r2SCAN with a full core hole predicts that an O atom (neighbours Zn at 1.96 Å (which has 4 O), In at 2.04 Å (5 O), In at 2.13 Å (6 O)) in amorphous In-Zn oxide (In:Zn = 2:1) (defect-free, quenched sample 6, 1 eV broadening, energy scale calibrated to ZnO's measured peak) (remark: not checked against measurements; a learned potential made the glass) has a peak absorption cross section at the oxygen K edge (1st peak out of 3) of 0.93 Mb, an O K-edge XAS intensity at the top of peak 2 of 3 (as a cross section) of 1.00 Mb and an oxygen K-edge X-ray absorption cross section at peak 3 of 3 of 0.41 Mb.
HSE06 on r2SCAN geometries gives an In atom (bonded to 5 O; to 6 O without the defect; 2.59 Å from the defect) at an O vacancy (charge +2; the missing O was bonded to 2 In, 1 Ga and 1 Zn; nearest metals In at 1.9 Å, Ga at 2.0 Å, In at 2.6 Å, In at 2.9 Å and Zn at 3.2 Å) in In-Ga-Zn oxide (amorphous, 3:1:2 metal atomic ratio) (remark: such values missed their lab check, which had only other elements; a learned potential made the glass; includes a lasting rearrangement of the glass) a ¹¹⁵In NMR quadrupolar coupling parameter C_Q of -289 MHz.
HSE06 on r2SCAN geometries predicts that a Ga atom (bonded to 5 O; 2.45 Å from the defect) at interstitial H (charge +1; as a hydroxyl; nearest metals In at 2.3 Å, Ga at 2.4 Å, Ga at 2.7 Å, In at 3.0 Å and In at 3.2 Å) in amorphous In-Ga-O with In:Ga = 2:1 (remark: such values missed their lab check; a learned potential made the glass) has a ⁷¹Ga QCC (C_Q) of -18.3 MHz.
rev-vdW-DF2 predicts that adsorbed Rh(acac)(CO)2 → adsorbed Rh(CO)2 + adsorbed acac on Rh(111) pre-covered by CO at 3.8 nm⁻² (1.57 nm² cell, acac: acetylacetonate) has a rhodium-oxygen distance in the activated complex (bond being broken) of 2.60 Å, an imaginary frequency of the transition state (magnitude, rigid slab) of 59 1/cm, a transition-state net Bader charge of the adsorbate of -0.60 e and a ZPE(TS) − ZPE(reactant state) of -0.05 eV.
r2SCAN ΔSCF predicts that Mg on Hf's site next to interstitial Cu in monoclinic HfO2 (P21/c) (charge -1, atom: Mg with 6 O at 1.99 to 2.40 Å and 1 Cu at 2.41 Å, part of the defect) (remark: such values missed their lab check, which had only other elements; the frozen core may make Mg's shifts 10 to 20% too large) has a Mg 2p core-level binding energy shift relative to substitutional Mg on the Hf site in charge state -2 of 0.06 eV, an initial-state contribution to the Mg 2p core-level shift relative to substitutional Mg on the Hf site in charge state -2 of 0.25 eV and a final-state contribution to the Mg 2p core-level shift relative to Mg on the Hf site in charge state -2 of -0.19 eV.
LAK on r2SCAN geometries predicts that a Zn atom (bonded to 3 O; to 4 O without the defect; 1.57 Å from the defect) at an O vacancy with one H 3.1 Å away (charge -1; as H on metal; the missing O was bonded to 1 Ga and 2 Zn; the metals nearest to the vacant site are Zn at 1.6 Å, Ga at 1.6 Å, Zn at 2.2 Å, Zn at 2.6 Å and In at 3.3 Å) in amorphous In-Ga-Zn oxide (In:Ga:Zn = 2:1:1) (remark: such values missed their lab check; a learned potential made the glass; the structure isn't a minimum in HSE06; it may ionize in a larger cell; metals trap two of the electrons, and in HSE06 such forms are almost never as stable as charge +1) has a ⁶⁷Zn NQCC (C_Q) of 30.3 MHz.
rev-vdW-DF2 gives the band of the antisymmetric C-H stretch of CH3 bonded to Si (the higher in wavenumber of 2 such; one mode per cell) at the reacting site after the step SiMe3(NMe2) → SiMe3* + NMe2* on bare hexagonal La2O3(0001) (1.2 nm² cell) (remark: such values missed their lab check in r2SCAN+rVV10; the product may have lower forms) a harmonic normal-mode frequency of 3038 1/cm.
GGA-PBEsol gives the band of the rock of SiH3 bonded to Si (mixed with the motion of the slab's own bonds; 2 modes per cell) at the reacting site after the step SiH3CH3(g) → SiH3* + CH3* (at two bonded surface atoms (bare Si and bare Si)) on Si(110) with adsorbed H covering the rest of the surface (simulation cell of 1.3 nm²) (remark: not checked against measurements; the product may have lower forms) an integrated IR absorption intensity per cell, polarised along the surface normal of 0.9 km/mol.
r²SCAN gives AlN (wurtzite), Hf content 6.25% of cation sites, compensating cation vacancies 2.08% of cation sites ((0001) epitaxial film, +2% biaxial strain, alloy modeled by one Al44Hf3N48 SQS, polarization reversal of 48 formula units along the lowest path found without constraints) (remark: not checked against measurements) an energy barrier for polarization reversal of 67.4 meV per formula unit.
HSE06 on r2SCAN geometries predicts that a Ga atom (bonded to 4 O; to 5 O without the defect; 2.17 Å from the defect) at an O vacancy (charge +2; the missing O was bonded to 2 Ga and 2 Zn; nearest metals Ga at 2.2 Å, Zn at 2.4 Å, Zn at 2.5 Å, Ga at 2.6 Å and Ga at 3.2 Å) in amorphous Ga-Zn-O with Ga:Zn = 1:1 (remark: such values missed their lab check; a learned potential made the glass) has a ⁷¹Ga QCC (C_Q) of -11.4 MHz.
PBEsol on r2SCAN+rVV10 geometries gives a free-standing (101) slab of tetragonal (P42/nmc) HfO2 with 6 cation layers (indexed on a 3.6 × 3.6 × 5.2 Å cell, with 2 H2O taken up on each face, doped with 2 Al for Hf and 1 O vacancy per 45 Å² cell, dopants in the outermost cation layer at the face with the lower vacuum level before doping) (remark: not checked against measurements; includes the doped film's leaving its phase; sensitive to the arrangement of H) a vacuum-level step of the doped film minus that of the undoped film (each as the originally higher-level face minus the other) of 1.71 eV.
G0W0@ωB97X-D3(BJ)//ωB97X-D3(BJ) predicts that gaseous WF3(NH2) (name: amidotrifluorotungsten) (remark: not checked against measurements) has an ionisation energy of occupied level 7, counted from the highest, degenerate levels grouped of 16.3 eV, an ionisation energy of occupied level 8, counted from the highest, degenerate levels grouped of 16.5 eV, an ionisation energy of occupied level 9, counted from the highest, degenerate levels grouped of 17.2 eV, an ionisation energy of occupied level 10, counted from the highest, degenerate levels grouped of 18.2 eV, an ionisation energy of occupied level 11, counted from the highest, degenerate levels grouped of 18.3 eV and an ionisation energy of occupied level 12, counted from the highest, degenerate levels grouped of 27.5 eV.
r²SCAN gives the complex formed by a H interstitial defect and Si at the Y position in cubic Y2O3 (#206) (+2 charge state, on the yttrium site with 6 oxygen neighbors between 2.25 and 2.33 Å) (remark: such values missed their lab check, which had only other elements) an initial-state ΔBE(Y 3d) vs. defect-free crystal (single atom at r = 4.8 Å from defect center) of 0.82 eV.
PBE0-D3(BJ) on r2SCAN+rVV10 geometries gives one He atom in non-crystalline Y2Si2O7 (at one cell's bottleneck, in a ring of 2 Y, 2 Si and 4 O atoms, centred 1.42 Å from the nearest atom of the undisturbed glass, closest contact He to O 2.04 Å) (remark: not checked against measurements; a learned potential made the glass; bonds of the glass change) a percolation barrier for permeation through the glass, measured from the free gas of 1.34 eV and a bottleneck energy of the easiest diffusion path through the glass, relative to the most stable site of 1.29 eV.
HSE predicts that the complex formed by Sn at the Ga position and Ca at the Ga position in monoclinic Ga2O3 (charge-state-specific ground-state geometry) (remark: the supercell may bias an open shell's anisotropy; it may have changed its form; not checked against measurements) has a formation enthalpy change of the defect in charge state +1 with -2% equibiaxial strain in the (001) plane, Fermi energy at the valence-band edge of 580 meV.
G0W0@ωB97X-D3(BJ)//ωB97X-D3(BJ) predicts that gaseous CoCl2(C2H4) (name: dichloro(ethylene)cobalt) (remark: not checked against measurements) has an ionisation energy of occupied level 19, counted from the highest, degenerate levels grouped of 14.6 eV, an ionisation energy of occupied level 20, counted from the highest, degenerate levels grouped of 15.1 eV, an ionisation energy of occupied level 21, counted from the highest, degenerate levels grouped of 16.4 eV, an ionisation energy of occupied level 22, counted from the highest, degenerate levels grouped of 16.4 eV, an ionisation energy of occupied level 23, counted from the highest, degenerate levels grouped of 17.9 eV and an ionisation energy of occupied level 24, counted from the highest, degenerate levels grouped of 17.9 eV.